With GLLB-SC, we obtain for an isolated sheet of Ba3SO6 (remark: doubtful) a hole effective mass (harmonic mean over directions) of 2.326 m0.

Calculations on GaIn5P3As3 (P3m1, No. 156) with r²SCAN yield a hole effective mass (harmonic mean over directions) of 0.114 m0.

With PBEsol, we obtain for cubic Y2O3 (Ia-3, No. 206) ((001) plane strained biaxially by +1.2%) (remark: doubtful) a hole effective mass (harmonic mean over directions) of 1.990 m0.

With PBE, we obtain for CuAlNBr (I2_12_12_1, No. 24) a hole effective mass (harmonic mean over directions) of 1.187 m0.

With LDA, we obtain for rutile-type SiO2 (shear strain of +4.5% between the [001] and [110] directions) a hole effective mass (harmonic mean over directions) of 1.228 m0, an energy difference ΔE with respect to the unstrained lattice of 12.18 meV atom⁻¹ and a tangential stress of 11.15 GPa.

Calculations on Sr3CaSe4 (Cmmm, No. 65) with PW91 yield a hole effective mass (harmonic mean over directions) of 0.403 m0.

Calculations on monoclinic Na2CO3 ((001) plane strained biaxially by +3%) with mBJ (remark: doubtful) yield a hole effective mass (harmonic mean over directions) of 5.210 m0.

Calculations on Mo4SSe7 (P3m1, No. 156) ((0001) plane strained biaxially by -1.5%) with PBE+D3(BJ) yield a hole effective mass (harmonic mean over directions) of 1.313 m0, an energy difference ΔE with respect to the unstrained lattice of 6.676 meV atom⁻¹ and a ⟨σ∥⟩ (tension positive) of -3.616 GPa.

With PBEsol, we obtain for TiGeO4 (Pnc2, No. 30) (remark: doubtful) a hole effective mass (harmonic mean over directions) of 1.824 m0.

Calculations on Al2B3N4P (Imm2, No. 44) with r²SCAN (remark: doubtful) yield a hole effective mass (harmonic mean over directions) of 0.413 m0.

Calculations on GaAl2Sb3 (I-4m2, No. 119) ([001] axis strained uniaxially by +0.5%) with PBEsol yield a hole effective mass (harmonic mean over directions) of 0.121 m0, an energy difference ΔE with respect to the unstrained lattice of 0.123 meV atom⁻¹ and a tension-positive uniaxial stress of 0.275 GPa.

Calculations on AlBN2 (Cm) with PBEsol (remark: doubtful) yield a hole effective mass (harmonic mean over directions) of 0.946 m0.